- P42/nmc-phase ZrO2 whose cation sites are 3.12% Ba and whose O sites are 1.56% vacant, the vacancies compensating the dopant, film constrained in plane to the (111) net of the polar phase, biaxially strained by +2%, own lowest-energy orientation, alloy modeled by one Zr31BaO63 SQS: r2SCAN+rVV10 (remark: not checked against measurements; the tetragonal cell is distorted, and is tetragonal only on average) mean optical permittivity 5.03
- yttrium and tantalum co-doped Hf0.5Zr0.5O2, monoclinic P21/c polymorph, 6.25% and 6.25% of cation sites respectively, stress-free, Hf14Zr14Y2Ta2O64 SQS supercell, one configuration: r²SCAN (remark: not checked against measurements) mean optical permittivity 4.71
- polar orthorhombic (Pca21) ZrO2 with Al on 6.25% of the cation sites and Ta on 6.25% of the cation sites, stress-free, one quasi-random Zr28Al2Ta2O64 cell: GGA-PBEsol (remark: not checked against measurements) mean optical permittivity 5.46
- tetragonal (P42/nmc) Hf0.5Zr0.5O2 with Al on 12.5% of the cation sites and compensating vacancies on 3.12% of the O sites, stress-free, one quasi-random Hf14Zr14Al4O62 cell: GGA-PBEsol (remark: not checked against measurements; the tetragonal cell is distorted, and is tetragonal only on average) mean optical permittivity 5.10
- In,Ta-codoped polar orthorhombic Hf0.5Zr0.5O2 (Pca2₁) with 3.12% In and 3.12% Ta on the cation sites, stress-free, Hf15Zr15InTaO64 SQS supercell, one configuration: r²SCAN (remark: not checked against measurements) mean optical permittivity 4.89
- polar orthorhombic (Pca21) HfO2 with Be on 3.12% of the cation sites and compensating vacancies on 1.56% of the O sites, stress-free, one quasi-random Hf31BeO63 cell: GGA-PBEsol (remark: not checked against measurements) mean optical permittivity 5.05
- HfO2:Zr (50 cat%) in the monoclinic P21/c phase, stress-free, Hf16Zr16O64 SQS supercell, one configuration: LDA (remark: not checked against measurements) mean optical permittivity 5.14
- P21/c ZrO2 with 6.25% Sr on the cation sublattice, 3.12% compensating vacancies on the O sublattice and sequential dopant filling of adjacent (010) cation planes (indexed in the polar cell), Zr30Sr2O62 periodic cell, no epitaxial constraint, relaxed lattice: r²SCAN (remark: not checked against measurements) mean optical permittivity 4.74
- P42/nmc tetragonal Hf0.5Zr0.5O2 containing 6.25% cerium on the metal sites, film constrained in plane to the (001) net of the polar phase, biaxially strained by -1%, own lowest-energy orientation, alloy modeled by one Hf15Zr15Ce2O64 SQS: GGA-PBEsol (remark: not checked against measurements) mean optical permittivity 5.55
- aluminum and niobium co-doped HfO2, monoclinic P21/c polymorph, 12.5% and 12.5% of cation sites respectively, stress-free, Hf24Al4Nb4O64 SQS supercell, one configuration: HSE (remark: not checked against measurements) mean optical permittivity 4.34
- P42/nmc-phase ZrO2 whose cation sites are 6.25% Lu and whose O sites are 1.56% vacant, the vacancies compensating the dopant, film constrained in plane to the (111) net of the polar phase, biaxially strained by 0%, own lowest-energy orientation, alloy modeled by one Zr30Lu2O63 SQS: LDA (remark: not checked against measurements) mean optical permittivity 5.51
- Y,Ta-codoped polar orthorhombic Hf0.5Zr0.5O2 (Pca2₁) with 3.12% Y and 3.12% Ta on the cation sites, stress-free, Hf15Zr15YTaO64 SQS supercell, one configuration: r2SCAN+rVV10 (remark: not checked against measurements) mean optical permittivity 4.90